Computed values

| Compound | System | Theory | Remark | Result |
|---|---|---|---|---|
| C in place of one Si atom 5.4 Å below the Sc-terminated ScSi(010) surface | axes c < a < b | BEEF-vdW on rescaled rev-vdW-DF2 geometries | the same calculation in rev-vdW-DF2 missed its lab check on pure metals; run without spin, though it may be magnetic | substitutional defect formation energy (μ_C from gaseous CH4 minus 2 H2, μ_Si from bulk solid Si) 3.30 eV |
| substitutional Al atom in the top layer of Rh(100) | - | RPBE on rescaled rev-vdW-DF2 geometries | the same calculation in rev-vdW-DF2 missed its lab check on pure metals | energy to replace one rhodium atom with aluminum using the elemental solids as reservoirs -1.85 eV; impurity segregation energy, E(this site) − E(same site type 3.7 Å deep) -0.17 eV |
| Br_Ti defect 4.7 Å beneath the Si-terminated (111) surface of C54-TiSi2 | a < b < c setting, Br relaxes off-site | rev-vdW-DF2 | this method missed its lab check on pure metals; the clean surface is partly reconstructed | Br-for-Ti substitutional energy with μ(Br) = E(HBr, gas) − ½E(H2, gas) and μ(Ti) = E(solid Ti) per atom 5.81 eV |
| O substituting for one Zr atom at a depth of 1.1 Å in Si-terminated ZrSi2(021) | axes c < a < b, O relaxes off the site | r2SCAN+rVV10 on rescaled rev-vdW-DF2 geometries | the same calculation in rev-vdW-DF2 missed its lab check on pure metals; metastable, as the impurity lies over 1 eV lower away from the site | substitution energy of O for Zr (O referenced to gas-phase H2O minus H2, Zr to solid Zr) 3.75 eV; impurity segregation energy, E(this site) − E(same site type 4.6 Å deep) -0.68 eV |
| Zn in place of one Co atom 0.1 Å below the Co/Si-terminated CoSi(100) surface | - | rev-vdW-DF2 | this method missed its lab check on pure metals; the clean slab may be magnetic | incorporation energy of Zn in place of Co with respect to crystalline Zn and ferromagnetic crystalline Co 0.47 eV |
| single Ru-for-Co substitution 3.8 Å under the mixed Co–Si termination of CoSi2(110) | - | RPBE on rescaled rev-vdW-DF2 geometries | the same calculation in rev-vdW-DF2 missed its lab check on pure metals | incorporation energy of Ru in place of Co with respect to crystalline Ru and ferromagnetic crystalline Co 0.71 eV |
| I in place of one Sc atom 0.2 Å below the Al/Sc-terminated Al3Sc(111) surface | I relaxes off the site | r2SCAN+rVV10 on rescaled rev-vdW-DF2 geometries | the same calculation in rev-vdW-DF2 missed its lab check on pure metals | I-for-Sc substitutional energy with μ(I) = E(HI, gas) − ½E(H2, gas) and μ(Sc) = E(solid Sc) per atom 0.68 eV; impurity segregation energy, E(this site) − E(same site type 4.9 Å deep) -5.18 eV |
| single I-for-Al substitution 2.2 Å under the mixed Al–Ir termination of IrAl(110) | - | rev-vdW-DF2 | this method missed its lab check on pure metals; metastable, as the impurity lies over 1 eV lower away from the site | I-for-Al substitutional energy with μ(I) = E(HI, gas) − ½E(H2, gas) and μ(Al) = E(solid Al) per atom 6.01 eV; impurity segregation energy, E(this site) − E(same site type 4.4 Å deep) -1.10 eV |
| Cu_Mo in MoSi2(112) (tetragonal, Si-terminated, site depth 5.0 Å) | - | RPBE on rescaled rev-vdW-DF2 geometries | the same calculation in rev-vdW-DF2 missed its lab check on pure metals | energy to replace one molybdenum atom with copper using the elemental solids as reservoirs 2.83 eV |
| substitutional Ag on the Mo site in amorphous MoN | site-averaged | PBEsol on r2SCAN geometries | not checked against measurements; a learned potential made the glass | substitutional energy with respect to bulk silver and bulk molybdenum 2.78 eV |
| MnP-type RhSi(011) slab in which one Rh atom 3.3 Å below the Si-terminated surface is replaced by O | lattice parameters b < a < c, O moves off the lattice site on relaxation | r2SCAN+rVV10 on rescaled rev-vdW-DF2 geometries | the same calculation in rev-vdW-DF2 missed its lab check on pure metals | substitution energy of O for Rh (O referenced to gas-phase H2O minus H2, Rh to solid Rh) 2.65 eV |
| S substituting for one Pt atom at a depth of 4.0 Å in Si-terminated PtSi(011) | lattice constants ordered b < a < c | BEEF-vdW on rescaled rev-vdW-DF2 geometries | the same calculation in rev-vdW-DF2 missed its lab check on pure metals | substitution energy of S for Pt (S referenced to gas-phase H2S minus H2, Pt to solid Pt) 2.96 eV |